orthorhombic As4 Ti4 Zr3 (Immm, orthorhombic) was studied in BEEF-vdW (remark: doubtful: it includes the strain energy of another functional's geometry), where its formation energy per atom equals -0.86 eV per atom.

Within r²SCAN+SOC, tetragonal In1 Pd2 Ti2 (P4/mbm, tetragonal) is found to have a formation energy per atom of -0.55 eV per atom.

orthorhombic Ba1 La1 Sr2 Zn1 (Cmcm, orthorhombic) was studied in PBEsol, where its formation energy per atom equals -0.01 eV per atom.

Within rev-vdW-DF2, orthorhombic Ge4 S1 Se3 (Cmc2$_1$, orthorhombic) is found to have a formation energy per atom of -0.28 eV per atom.